Simulation summary

| formula | case | method | remark | weakening of adsorption relative to the clean surface (positive if weaker) [eV] |
|---|---|---|---|---|
| H2 adsorbed on Mo(110) precovered with 6.2 Br per nm² | 1.12 nm² cell | optB88-vdW//rev-vdW-DF2 | the same calculation in rev-vdW-DF2 missed its lab check on clean surfaces; it may split as it lands | 0.08 |
| Ru(dmbd)(CO)3 adsorbed on Ru(0001) precovered with 7.5 NH per nm² | 1.59 nm² cell, dmbd: 2,3-dimethylbutadiene | rev-vdW-DF2 | this method missed its lab check on clean surfaces; a ligand is bound by another atom than usual; an adsorbed state may be short-lived | 0.81 |
| RhCl(PF3)2 on CH3-precovered Rh(111) (6.4 CH3/nm²) | A = 1.57 nm² | optB88-vdW//rev-vdW-DF2 | the same calculation in rev-vdW-DF2 missed its lab check on clean surfaces; it may split as it lands | 0.27 |
| CH<sub>2</sub>CH on the (111) surface of iridium precovered with 3.9 carbon atoms per nm² | supercell area of 1.03 nm² | RPBE//rev-vdW-DF2 | the same calculation in rev-vdW-DF2 missed its lab check on clean surfaces; an adsorbed state may be short-lived; the search may have missed a lower arrangement of the layer | 0.42 |
| Ni(CO)<sub>3</sub>_ad on the mixed Ni–Si termination of NiSi(111) already covered by Si adatoms at an areal density of 5.2 nm⁻² | supercell area of 1.16 nm² | optB88-vdW//rev-vdW-DF2 | the same calculation in rev-vdW-DF2 missed its lab check on clean surfaces; an adsorbed state may be short-lived | 0.26 |